Calculated properties

formula; system; method; remark; result
bare monoclinic WO3(001); ordered monolayer of the thiol C7H8S (R-SH → RS* + H*, R = benzyl, H* on a surface anion), 1.84 molecules per nm², 1 per cell; r2SCAN+rVV10 on rev-vdW-DF2 geometries; "this kind of calculation missed its lab check; such changes were mostly too negative; protons moved, so the layer isn't quite the equation's product"; change in work function on coating (the step in the vacuum level, with no band bending) -1.28 eV
bare rutile SnO₂(110); ordered monolayer of the sulfonic acid C6H6O3S (R-SO3H → RSO3* + H*, R = phenyl, H* on a surface anion), 2.33 molecules per nm², 1 per cell; optB88-vdW on rev-vdW-DF2 geometries; "this kind of calculation missed its lab check; sensitive to the slab's thickness; such changes were mostly too negative"; change in work function on coating (the step in the vacuum level, with no band bending) -1.42 eV
bare tetragonal SrTiO3(001), SrO-ended; ordered monolayer of the thiol C4H10S (R-SH → RS* + H*, R = butyl, H* on a surface anion), 3.3 molecules per nm², 1 per cell; BEEF-vdW on rev-vdW-DF2 geometries; "this kind of calculation missed its lab check; such changes were mostly too negative"; change in work function on coating (the step in the vacuum level, with no band bending) 2.33 eV
bare Ni(111); ordered monolayer of the carboxylic acid C12H25NO2 (R-COOH → RCOO* + ½ H2, R = 11-aminoundecyl), 5.5 molecules per nm², 2 per cell; r2SCAN+rVV10 on rev-vdW-DF2 geometries; "this kind of calculation missed its lab check; such changes were mostly too negative"; change in work function on coating -2.17 eV
clean platinum (111) surface; ordered monolayer of the phosphonic acid C8H19O3P (R-PO(OH)2 → RPO3H* + ½ H2, R = octyl), 5 molecules per nm², 1 per cell; r2SCAN+rVV10 on rev-vdW-DF2 geometries; "this kind of calculation missed its lab check; such changes were mostly too negative; includes a rearrangement of the surface"; change in work function on coating -2.26 eV
clean copper (100) surface; ordered monolayer of the alkyne C12H5F17 (R-C≡CH → RCC* + ½ H2, R = 1H,1H,2H,2H-perfluorodecyl), 2.63 molecules per nm², 1 per cell; r2SCAN+rVV10 on rev-vdW-DF2 geometries; "this kind of calculation missed its lab check; such changes were mostly too negative"; change in work function on coating 0.14 eV
pristine TiN(100); ordered monolayer of the sulfonic acid C10H5F17O3S (R-SO3H → RSO3* + ½ H2, R = 1H,1H,2H,2H-perfluorodecyl), 3.2 molecules per nm², 2 per cell; BEEF-vdW on rev-vdW-DF2 geometries; "this kind of calculation missed its lab check; such changes were mostly too negative"; change in work function on coating 2.29 eV
H-terminated (111) face of diamond, one H on every top C atom; ordered monolayer of the alkyne C6H10 (C-H* + R-C≡CH → C-CH=CHR*, R = butyl), 3.65 molecules per nm², 1 per cell; r2SCAN+rVV10 on rev-vdW-DF2 geometries; "this kind of calculation missed its lab check; such changes were mostly too negative"; change in work function on coating (the step in the vacuum level, with no band bending) -0.43 eV
bare RuO2(110); ordered monolayer of the thiol C6H6S (R-SH → RS* + H*, R = phenyl, H* on a surface anion), 3.4 molecules per nm², 2 per cell; optB88-vdW on rev-vdW-DF2 geometries; "this kind of calculation missed its lab check; r2SCAN+rVV10's magnetism here may be an artefact; such changes were mostly too negative; noisy by about 0.05 eV; without spin, though the layer may be magnetic"; change in work function on coating -1.26 eV
pristine AlN(101̄0); ordered monolayer of the carboxylic acid C12H25NO2 (R-COOH → RCOO* + H*, R = 11-aminoundecyl, H* on a surface anion), 4.32 molecules per nm², 2 per cell; BEEF-vdW on rev-vdW-DF2 geometries; "this kind of calculation missed its lab check; such changes were mostly too negative"; change in work function on coating (the step in the vacuum level, with no band bending) -0.80 eV
clean silver (111) surface; ordered monolayer of the amine C4H11N (R-NH2 → RNH2*, R = butyl), 4.63 molecules per nm², 1 per cell; r2SCAN+rVV10 on rev-vdW-DF2 geometries; "this kind of calculation missed its lab check; such changes were mostly too negative"; change in work function on coating -2.39 eV
H/Ge(111) (1 ML, on-top sites); ordered monolayer of the alkene C12H7F17 (Ge-H* + R-CH=CH2 → Ge-CH2CH2R*, R = 1H,1H,2H,2H-perfluorodecyl), 2.89 molecules per nm², 2 per cell; rev-vdW-DF2; "this kind of calculation missed its lab check; such changes were mostly too negative"; change in work function on coating (the step in the vacuum level, with no band bending) 0.58 eV
clean iridium (111) surface; ordered monolayer of the thiol C7H8S (R-SH → RS* + ½ H2, R = benzyl), 5.24 molecules per nm², 2 per cell; BEEF-vdW on rev-vdW-DF2 geometries; "this kind of calculation missed its lab check; such changes were mostly too negative"; change in work function on coating -1.97 eV
bare rutile TiO2(110); ordered monolayer of the phosphonic acid C4H11O3P (R-PO(OH)2 → RPO3H* + H*, R = butyl, H* on a surface anion), 5.23 molecules per nm², 2 per cell; rev-vdW-DF2; "this kind of calculation missed its lab check; sensitive to the slab's thickness; such changes were mostly too negative; not every molecule is bonded to the surface; protons moved, so the layer isn't quite the equation's product"; change in work function on coating (the step in the vacuum level, with no band bending) -1.66 eV
hydroxylated wurtzite ZnO(0001), with 5.6 bridging OH per nm²; ordered monolayer of the silanetriol C12H28O3Si (O-H* + R-Si(OH)3 → O-Si(OH)2R* + H2O, R = dodecyl), 3.7 molecules per nm², 2 per cell; optB88-vdW on rev-vdW-DF2 geometries; "this kind of calculation missed its lab check; the polar slab has an unscreened field; such changes were mostly too negative; the silanes aren't cross-linked; protons moved, so the layer isn't quite the equation's product; includes a rearrangement of the surface"; change in work function on coating (the step in the vacuum level, with no band bending) 1.70 eV
clean gold (111) surface; ordered monolayer of the amine C6H7N (R-NH2 → RNH2*, R = phenyl), 4.58 molecules per nm², 2 per cell; rev-vdW-DF2; "this kind of calculation missed its lab check; such changes were mostly too negative; without the herringbone reconstruction; no molecule is bonded to the surface"; change in work function on coating -0.79 eV
pristine RuAl(110); ordered monolayer of the thiol C7H8S (R-SH → RS* + ½ H2, R = benzyl), 3.19 molecules per nm², 2 per cell; BEEF-vdW on rev-vdW-DF2 geometries; "this kind of calculation missed its lab check; r2SCAN+rVV10's magnetism here may be an artefact; such changes were mostly too negative; a ring has leant over, and binds through its carbons"; change in work function on coating -1.24 eV
unpassivated θ-TaN(0001), Ta-terminated; ordered monolayer of the amine C10H6F17N (R-NH2 → RNH2*, R = 1H,1H,2H,2H-perfluorodecyl), 2.69 molecules per nm², 1 per cell; optB88-vdW on rev-vdW-DF2 geometries; "this kind of calculation missed its lab check; such changes were mostly too negative; noisy by about 0.05 eV"; change in work function on coating -1.27 eV
clean rhodium (111) surface; ordered monolayer of the thiol C7H8S (R-SH → RS* + ½ H2, R = benzyl), 3.22 molecules per nm², 1 per cell; rev-vdW-DF2; "this kind of calculation missed its lab check; such changes were mostly too negative"; change in work function on coating -1.39 eV
hydroxylated monoclinic HfO2(001), with 7.6 bridging OH per nm²; ordered monolayer of the aminosilane C10H17NSi (O-H* + R-SiMe2(NMe2) → O-SiMe2R* + HNMe2, R = phenyl), 2.53 molecules per nm², 2 per cell; BEEF-vdW on rev-vdW-DF2 geometries; "this kind of calculation missed its lab check; such changes were mostly too negative"; change in work function on coating (the step in the vacuum level, with no band bending) -0.44 eV
4H-SiC(0001), with one OH on each top Si atom; ordered monolayer of the silanetriol C6H3F5O3Si (O-H* + R-Si(OH)3 → O-Si(OH)2R* + H2O, R = pentafluorophenyl), 3.49 molecules per nm², 2 per cell; optB88-vdW on rev-vdW-DF2 geometries; "this kind of calculation missed its lab check; on the hexagonally stacked one of this polytype's two terraces; such changes were mostly too negative; the silanes aren't cross-linked; the uncoated slab has two close forms, which differ in work function"; change in work function on coating (the step in the vacuum level, with no band bending) 1.28 eV
bare CoSi2(111), ending in a Si-Co-Si trilayer; ordered monolayer of the thiol C18H38S (R-SH → RS* + ½ H2, R = octadecyl), 4.1 molecules per nm², 2 per cell; optB88-vdW on rev-vdW-DF2 geometries; "this kind of calculation missed its lab check; such changes were mostly too negative; noisy by about 0.05 eV"; change in work function on coating -1.80 eV
clean tantalum (110) surface; ordered monolayer of the phosphonic acid C8H19O3P (R-PO(OH)2 → RPO3* + H2, R = octyl), 4.35 molecules per nm², 1 per cell; rev-vdW-DF2; "this kind of calculation missed its lab check; such changes were mostly too negative"; change in work function on coating -2.18 eV
pristine GaN(101̄0); ordered monolayer of the phosphonic acid C18H39O3P (R-PO(OH)2 → RPO3H* + H*, R = octadecyl, H* on a surface anion), 3.04 molecules per nm², 1 per cell; r2SCAN+rVV10 on rev-vdW-DF2 geometries; "this kind of calculation missed its lab check; such changes were mostly too negative; protons moved, so the layer isn't quite the equation's product"; change in work function on coating (the step in the vacuum level, with no band bending) 0.60 eV
bare Al(111); ordered monolayer of the thiol C11H24OS (R-SH → RS* + ½ H2, R = 11-hydroxyundecyl), 4.15 molecules per nm², 2 per cell; BEEF-vdW on rev-vdW-DF2 geometries; "this kind of calculation missed its lab check; such changes were mostly too negative; a thicker slab binds a little more weakly"; change in work function on coating -0.89 eV
Si(111), with one OH on each top Si atom; ordered monolayer of the aminosilane C10H17NSi (O-H* + R-SiMe2(NMe2) → O-SiMe2R* + HNMe2, R = phenyl), 2.61 molecules per nm², 2 per cell; rev-vdW-DF2; "this kind of calculation missed its lab check; such changes were mostly too negative"; change in work function on coating (the step in the vacuum level, with no band bending) -0.11 eV
pristine α-Al₂O₃(0001); ordered monolayer of the carboxylic acid C12H25NO2 (R-COOH → RCOO* + H*, R = 11-aminoundecyl, H* on a surface anion), 2.56 molecules per nm², 1 per cell; optB88-vdW on rev-vdW-DF2 geometries; "this kind of calculation missed its lab check; such changes were mostly too negative"; change in work function on coating (the step in the vacuum level, with no band bending) -0.87 eV
bare Ru(0001); ordered monolayer of the carboxylic acid C19H38O2 (R-COOH → RCOO* + ½ H2, R = octadecyl), 5.29 molecules per nm², 1 per cell; rev-vdW-DF2; "this kind of calculation missed its lab check; such changes were mostly too negative"; change in work function on coating -1.82 eV
bare WC(0001), ending in W; ordered monolayer of the amine C8H19N (R-NH2 → RNH2*, R = octyl), 3.9 molecules per nm², 2 per cell; optB88-vdW on rev-vdW-DF2 geometries; "this kind of calculation missed its lab check; such changes were mostly too negative; noisy by about 0.05 eV"; change in work function on coating -2.55 eV
pristine TiC(100); ordered monolayer of the amine C8H19N (R-NH2 → RNH2*, R = octyl), 5.36 molecules per nm², 1 per cell; rev-vdW-DF2; "this kind of calculation missed its lab check; such changes were mostly too negative"; change in work function on coating -2.58 eV
pristine NiAl(110); ordered monolayer of the phosphonic acid C10H6F17O3P (R-PO(OH)2 → RPO3H* + ½ H2, R = 1H,1H,2H,2H-perfluorodecyl), 2.47 molecules per nm², 2 per cell; optB88-vdW on rev-vdW-DF2 geometries; "this kind of calculation missed its lab check; such changes were mostly too negative; noisy by about 0.05 eV"; change in work function on coating -0.25 eV
clean cobalt (0001) surface; ordered monolayer of the phosphonic acid C18H39O3P (R-PO(OH)2 → RPO3* + H2, R = octadecyl), 4.76 molecules per nm², 1 per cell; BEEF-vdW on rev-vdW-DF2 geometries; "this kind of calculation missed its lab check; such changes were mostly too negative"; change in work function on coating -1.59 eV